When La2CuRhO6 [P-1] is calculated with r2SCAN+U, the electrons per atom (filled shells, La 5d) is 1.1, the band centre from the Fermi level (filled shells, La 5d) is -3.72 eV, the electrons per atom (filled shells, La 4f) is 0.2, the band centre from the Fermi level (filled shells, La 4f) is -2.65 eV, the electrons per atom (filled shells, Cu 3d) is 9.2 and the band centre from the Fermi level (filled shells, Cu 3d) is -4.09 eV. When LiZnRhF6 [P4_2nm] is calculated with r²SCAN, the electrons per atom (filled shells, Zn 3d) is 9.9, the band centre from the valence band top (filled shells, Zn 3d) is -4.41 eV, the electrons per atom (filled shells, Rh 4d) is 7.0, the band centre from the valence band top (filled shells, Rh 4d) is -1.72 eV, the electrons per atom (filled shells, F 2p) is 5.7 and the band centre from the valence band top (filled shells, F 2p) is -4.41 eV. We ran r²SCAN on Ba2RhCu3Sb4 [P-4m2] and found that its electrons per atom (filled shells, Ba 5p) is 6.0, its band centre from the Fermi level (filled shells, Ba 5p) is -13.58 eV, its electrons per atom (filled shells, Rh 4d) is 8.6, its band centre from the Fermi level (filled shells, Rh 4d) is -2.05 eV, its electrons per atom (filled shells, Cu 3d) is 9.8 and its band centre from the Fermi level (filled shells, Cu 3d) is -3.15 eV. We ran r2SCAN+U on LaMnO4 [I4_1/amd] and found that its electrons per atom (filled shells, La 5d) is 1.1, its band centre from the valence band top (filled shells, La 5d) is -3.51 eV, its electrons per atom (filled shells, La 4f) is 0.2, its band centre from the valence band top (filled shells, La 4f) is -2.54 eV, its electrons per atom (filled shells, Mn 3d) is 4.8 and its band centre from the valence band top (filled shells, Mn 3d) is -4.37 eV. When Ca2ScPd5Zn2 [P4/mbm] is calculated with r²SCAN, the electrons per atom (filled shells, Sc 3d) is 1.7, the band centre from the Fermi level (filled shells, Sc 3d) is -2.14 eV, the electrons per atom (filled shells, Pd 4d) is 9.5, the band centre from the Fermi level (filled shells, Pd 4d) is -3.08 eV, the electrons per atom (filled shells, Zn 3d) is 10 and the band centre from the Fermi level (filled shells, Zn 3d) is -7.51 eV. When MgSb [Pbca] is calculated with r2SCAN+rVV10, the electrons per atom (filled shells, Sb 5s) is 1.8, the band centre from the valence band top (filled shells, Sb 5s) is -9.29 eV, the electrons per atom (filled shells, Sb 5p) is 4.3 and the band centre from the valence band top (filled shells, Sb 5p) is -2.50 eV. When KBa4Sb3O12 [Im-3m] is calculated with r²SCAN, the electrons per atom (filled shells, K 3p) is 5.9, the band centre from the valence band top (filled shells, K 3p) is -10.29 eV, the electrons per atom (filled shells, Ba 5p) is 5.9, the band centre from the valence band top (filled shells, Ba 5p) is -10.57 eV, the electrons per atom (filled shells, Sb 5s) is 0.7 and the band centre from the valence band top (filled shells, Sb 5s) is -7.34 eV. When CaCo2Si4O12 [C2] is calculated with r2SCAN+U, the electrons per atom (filled shells, Co 3d) is 6.7, the band centre from the valence band top (filled shells, Co 3d) is -4.67 eV, the electrons per atom (filled shells, Si 3p) is 0.9, the band centre from the valence band top (filled shells, Si 3p) is -4.75 eV, the electrons per atom (filled shells, O 2p) is 5.2 and the band centre from the valence band top (filled shells, O 2p) is -2.94 eV. We ran r²SCAN on Pd8PTe2 [C2/m] and found that its electrons per atom (filled shells, Te 5p) is 4.0 and its band centre from the Fermi level (filled shells, Te 5p) is -5.08 eV. When Ca2Au3Ga4Sb [P-4m2] is calculated with r²SCAN, the electrons per atom (filled shells, Au 5d) is 9.6, the band centre from the Fermi level (filled shells, Au 5d) is -5.24 eV, the electrons per atom (filled shells, Ga 4s) is 1.4, the band centre from the Fermi level (filled shells, Ga 4s) is -6.40 eV, the electrons per atom (filled shells, Ga 4p) is 2.5 and the band centre from the Fermi level (filled shells, Ga 4p) is -3.34 eV. When Na3Ba3AsP2 [P-62m] is calculated with r2SCAN+rVV10, the electrons per atom (filled shells, Ba 5p) is 6.0, the band centre from the valence band top (filled shells, Ba 5p) is -13.18 eV, the electrons per atom (filled shells, As 4s) is 1.8, the band centre from the valence band top (filled shells, As 4s) is -9.27 eV, the electrons per atom (filled shells, As 4p) is 4.8 and the band centre from the valence band top (filled shells, As 4p) is -1.24 eV. We ran r²SCAN on K4BaV6O18 [R3c] and found that its electrons per atom (filled shells, O 2p) is 4.8 and its band centre from the valence band top (filled shells, O 2p) is -1.76 eV. When Ti6CON [P4_2nm] is calculated with r²SCAN, the electrons per atom (filled shells, N 2p) is 4.1 and the band centre from the Fermi level (filled shells, N 2p) is -5.46 eV. When Y2ScCu4Ge2Si2 [Immm] is calculated with r²SCAN, the electrons per atom (filled shells, Ge 4s) is 1.4, the band centre from the Fermi level (filled shells, Ge 4s) is -8.90 eV, the electrons per atom (filled shells, Ge 4p) is 3.2, the band centre from the Fermi level (filled shells, Ge 4p) is -2.82 eV, the electrons per atom (filled shells, Si 3p) is 3.4 and the band centre from the Fermi level (filled shells, Si 3p) is -3.22 eV. We ran r2SCAN+rVV10 on PbCeAg2Cl8 [P2/m] and found that its electrons per atom (filled shells, Ag 4d) is 9.9, its band centre from the valence band top (filled shells, Ag 4d) is -1.99 eV, its electrons per atom (filled shells, Pb 6s) is 2.0, its band centre from the valence band top (filled shells, Pb 6s) is -6.55 eV, its electrons per atom (filled shells, Pb 6p) is 1.2 and its electrons per atom (filled shells, Ce 5d) is 1.9. We ran r2SCAN+rVV10 on InAl4Te7 [Pmn2_1] and found that its electrons per atom (filled shells, In 5s) is 1.6, its band centre from the valence band top (filled shells, In 5s) is -3.83 eV, its electrons per atom (filled shells, In 5p) is 1.4, its electrons per atom (filled shells, Al 3p) is 1.8, its electrons per atom (filled shells, Te 5s) is 1.7 and its band centre from the valence band top (filled shells, Te 5s) is -10.93 eV.